Calculated properties

1. AlSc4N5(010) (No. 71), 8.9 Å film: DFT-PBEsol ionization energy 3.7 eV
2. ScV2N2Br (P-6m2): rSCAN DOS near E_F (about ±0.4 eV) 0.697 states/eV per atom
3. Co8GeSi7 (No. 146): GFN1-xTB (tight binding) Voigt–Reuss–Hill shear modulus 72.76 GPa, Young's modulus (Voigt–Reuss–Hill average) 193.8 GPa, C11 287.2 GPa, C12 142.7 GPa, C13 148.5 GPa, C33 271.2 GPa
4. MgZn2-type Fe2Sc: WC DOS near E_F (about ±0.4 eV) 0.882 states/eV per atom, degree of spin polarisation around E_F 5.31 %, largest local magnetic moment (spin contribution) 1.505 μB
5. PtPdGe (No. 1), neutral Pt_Pd (site 1 of 3), 27-atom cell, from the pure elements: PET-OMat-S (machine-learned potential) energy of formation 0.4 eV
6. FeOCl-type HfNCl: HSE03 calculated energy band gap 3.0 eV [measured: HfNCl (β, R-3m): band gap 3.5 eV (indirect, approximate)]
7. chalcopyrite ZnSnAs2 (I-42d), (110) surface, 8.3 Å film: DFT-PBE CBM depth below vacuum 4.4 eV
8. Al5CuNi4 (No. 83), neutral Al_Ni, 30-atom cell, from the pure elements: PET-OMat-S (machine-learned potential) energy of formation 1.8 eV
9. WC-type MoN (P-6m2), (11-20) surface, 8.5 Å film: DFT-PBE DOS near E_F (about ±0.2 eV) 0.631 states/eV per atom
10. MnP-type PdSi (Pnma): MS2 calculated energy band gap 0.0 eV [measured: band gap 0 eV (B31, a metal, no gap)]
11. BiAgAsI(11-20) (No. 160), 10.4 Å film: DFT-PBE (remark: doubtful: the cells may differ in a second way, such as a distortion that only some of them made, so their differences needn't come from the stated change) CBM depth below vacuum 4.3 eV
12. PbAlZr4 (No. 187): DFT-PBEsol formation energy per atom -0.3 eV atom⁻¹
13. Nb2CN (C2/m): DFT-PBE formation energy per atom -0.8 eV atom⁻¹
14. ferroelectric NbLiO3 (No. 161): PW91 calculated maximum bandgap in the neighbourhood of the Fermi energy 3.526 eV, calculated electronic gap between occupied and empty levels 3.526 eV [measured: band gap 4.0 eV (approximate value)]
15. Li2CdCl4 (Fd-3m): DFT-PBEsol ρ_calc 3.018 g/cm3, mean nearest-neighbour distance 2.486 Å, unit cell dimension a 10.57 Å, mean nearest-neighbour (NN) distance of cadmium for a coordination number of 4 2.462 Å
16. ZrSi2 (Cmcm), (001) surface, 5.5 Å film: DFT-PBE vacuum work function 4.3 eV [measured: ZrSi2 (Cmcm): work function 3.95 eV]
17. InScYN3(110) (No. 107), 4.7 Å film: DFT-HSE06 calculated E_g (direct) 1.549 eV
18. AlTiC2 (No. 166), neutral V_Ti, 28-atom cell: DFT-PBE avg. 1NN radial relaxation around the defect (+ outward, − inward) 0.055 Å, largest displacement magnitude among host-lattice atoms 0.109 Å
19. zincblende GaN(110), 11.3 Å film: DFT-PBEsol E_surf 1.9 J/m^2
20. K2GeF6 (No. 147): DFT-r2SCAN unit cell dimension a 5.609 Å, c 4.592 Å
21. Nb3ZrSi2C6 (No. 156), N_C (site 3 of 6), 1 in 18: DFT-PBE (remark: doubtful: the average over energy may be far from the value at the Fermi level itself, and can even change the other way) DOS near E_F (about ±0.4 eV) 0.315 states/eV per atom
22. AgAu4 (No. 166): PBE+D4 calculated energy band gap 0.0 eV
23. chalcopyrite GaCuSe2(110) (No. 122), 5.9 Å film: DFT (LDA) CBM depth below vacuum 5.0 eV [measured: GaCuSe2 (I-42d): electron affinity 4 eV]
24. Ti5VN6 (C2/m), (100) surface, 6.3 Å film: DFT-r2SCAN mean nearest-neighbour distance 2.044 Å, slab thickness between the outermost nuclei 4.372 Å, shortest interatomic contact 1.972 Å
25. Sn2Ge2TeSe3 (No. 8): DFT-PBE (remark: doubtful) hole effective mass (harmonic mean over directions) 0.207 m_e
26. PbInNb6 (No. 200): DFT-r2SCAN ρ_calc 9.651 g/cm3, mean nearest-neighbour distance 2.734 Å, unit cell dimension a 5.329 Å, mean nearest-neighbour (NN) distance of lead for a coordination number of 12 2.982 Å, mean nearest-neighbour (NN) distance of indium for a coordination number of 12 2.976 Å
27. Ni2LuGe2(100) (No. 139), 8.1 Å film: MACE-MPA-0 (machine-learned potential) E_surf 1.3 J/m^2
28. HgCdSeTe(11-20) (No. 156), 9.1 Å film: HSEsol calculated energy band gap 1.7 eV
29. In4As3Sb (No. 215): WC calculated energy band gap 0.0 eV
30. Ir3RhO8 (No. 65), neutral V_Ir (site 2 of 2), 24-atom cell, from the pure elements: PET-OMat-S (machine-learned potential) energy of formation 3.2 eV
31. CuLiAg2Lu4S8 (No. 8): RPBE hole effective mass (harmonic mean over directions) 0.790 m_e, energy of mixing ΔE_mix (reference states: Lu2AgCuS4 and Lu2AgLiS4, both in space group Pm) 2.170 meV per atom
32. CaBa3F4Cl4 (No. 107): PET-MAD-S 1.6 (machine-learned potential) Γ-point frequency of the computational cell's topmost phonon branch 324.3 cm^-1, energy of mixing ΔE_mix (reference states: CaFCl and BaFCl, both in space group P4/nmm) 26.08 meV per atom